Calculated properties

[transition-state theory on r2SCAN+rVV10] SiO₂(101) surface (α-cristobalite) bearing 4.9 OH/nm² as single silanols, reaction O-WCl4* + AlEt3 → O-WEtCl3* + AlEt2Cl (ligand swap with a co-reactant; following O-H* + WCl5 → O-WCl4* + HCl; the grafted W is bonded to one O and one OH of the surface), surface cell area 1.63 nm² (remark: not checked against measurements; a lower path may exist; the products lie above the transition state): log₁₀ of the first-order rate constant for reaction from the adsorbed state, in s⁻¹, at 100 °C = 9.9, log₁₀ of the first-order rate constant for reaction from the adsorbed state, in s⁻¹, at 200 °C = 10.4, log₁₀ of the first-order rate constant for reaction from the adsorbed state, in s⁻¹, at 300 °C = 10.7, log₁₀ of the first-order rate constant for reaction from the adsorbed state, in s⁻¹, at 400 °C = 10.9
[transition-state theory on HSE06-D3(BJ)//r2SCAN+rVV10 with a CCSD(T) cluster correction] H-covered Si(001)-2×1, reaction GeH3SiH3(g) + H* → SiH3* + GeH4(g) (exchange with a surface group; the molecule's Si atom gives one of its own H atoms to the leaving group, and takes the surface's) at a surface Si atom, 2.36 nm² cell (remark: not checked against measurements; a lower path may exist): log10 of the first-order rate constant in s⁻¹ for barrier crossing from the adsorbed state at 800 °C = 2.7, log10 of the first-order rate constant in s⁻¹ for barrier crossing from the adsorbed state at 1000 °C = 4.3